Calculated properties

DD-PBE0 run on interstitial O in amorphous InGaZnO4 of low density (4.75 g/cm³), at a site where it rests at charge 0 as a peroxide ion, with O bonded to Zn at 2.01 Å, In at 2.25 Å, and O bonded to Ga at 1.90 Å, In at 2.27 Å (remark: a learned potential made the glass; not checked against measurements, and a related check on crystals missed; a single hole may be bound too weakly; one site in one model; includes a lasting rearrangement of the glass; a lower form of another sort isn't counted) finished: transition level below conduction band (0/-1) = 1.21 eV, transition level below conduction band (-1/-2) = 1.96 eV, transition level above valence band (0/-1) = 2.91 eV, transition level above valence band (-1/-2) = 2.16 eV